Calculated properties

Within optPBE-vdW, RbMnSe2 in I-4m2 is found to have an electronic DOS in a window of about ±0.4 eV centered on the Fermi energy of 0.474 states/eV per atom, a spin polarisation of the electronic states near the Fermi level of 91.70 % and a largest single-site spin moment (m_max) of 3.653 Bohr magnetons.

Ge5Si3C2 in Imm2 was studied in r²SCAN, where its lattice parameter a equals 3.612 angstrom, its cell length b equals 3.630 angstrom, its unit-cell parameter c equals 25.98 angstrom, its D_calc equals 4.596 g cm⁻³, its mean nearest-neighbour distance equals 2.178 angstrom and its minimum interatomic distance equals 2.052 angstrom.

Hf(Ti) in Ti3Ni2Au3 in P-62m (1 in 9) was studied in r²SCAN, where its lattice parameter a equals 6.775 angstrom, its unit-cell parameter c equals 3.094 angstrom, its average bond length at the dopant site (12 nearest neighbors) equals 2.878 angstrom and its ΔV_atom/V_atom equals 1.372 %.

Sc2GaAl2N5 in R-3m was studied in DD-r2SCANH, where its calculated max. energy gap near E_F equals 2.592 eV and its calculated HOMO-LUMO energy gap ΔE_HL equals 2.592 eV.